Simulation summary

Task: estimate the r2SCAN with spin–orbit coupling result for holes in NiRhAs (space group P4/nmm) (remark: The undoped crystal's own electrons and holes change the coefficient by 10 μV/K or more up to 10²¹ per cm³ at 300 K, up to 10²¹ at 600 K and up to 10²¹ at 900 K, and the second set's often at heavier doping and lower temperature too. Those values, of which some even have their sign reversed, hang on the overlap, and on giving electrons and holes the same relaxation time. r2SCAN can close a real gap. HSE06 gives these bands no gap).
Answer: S at carrier concentration 1e+18 cm⁻³ and T = 300 K -5 μV K⁻¹, S at carrier concentration 1e+19 cm⁻³ and T = 300 K -5 μV K⁻¹, S at carrier concentration 1e+20 cm⁻³ and T = 300 K -5 μV K⁻¹ and S at carrier concentration 1e+21 cm⁻³ and T = 300 K -6 μV K⁻¹

Q: What does r2SCAN with spin–orbit coupling give for electron carriers in spinel MgSc₂S₄?
A: The S at carrier concentration 1e+18 cm⁻³ and T = 300 K is -452 μV K⁻¹, the S at carrier concentration 1e+19 cm⁻³ and T = 300 K is -264 μV K⁻¹, the S at carrier concentration 1e+20 cm⁻³ and T = 300 K is -135 μV K⁻¹ and the S at carrier concentration 1e+21 cm⁻³ and T = 300 K is -50 μV K⁻¹.

Q: What does r2SCAN with spin–orbit coupling give for electron carriers in Sr₄RhTaO₈ (space group Cmmm, no. 65)?
A: The S at carrier concentration 1e+18 cm⁻³ and T = 300 K is -511 μV K⁻¹, the S at carrier concentration 1e+19 cm⁻³ and T = 300 K is -313 μV K⁻¹, the S at carrier concentration 1e+20 cm⁻³ and T = 300 K is -119 μV K⁻¹ and the S at carrier concentration 1e+21 cm⁻³ and T = 300 K is -28 μV K⁻¹.

Task: estimate the HSE06 with spin–orbit coupling result for electrons in CaZnAs (space group C2/m).
Answer: S at carrier concentration 1e+18 cm⁻³ and T = 300 K -433 μV K⁻¹, S at carrier concentration 1e+19 cm⁻³ and T = 300 K -238 μV K⁻¹, S at carrier concentration 1e+20 cm⁻³ and T = 300 K -78 μV K⁻¹ and S at carrier concentration 1e+21 cm⁻³ and T = 300 K -65 μV K⁻¹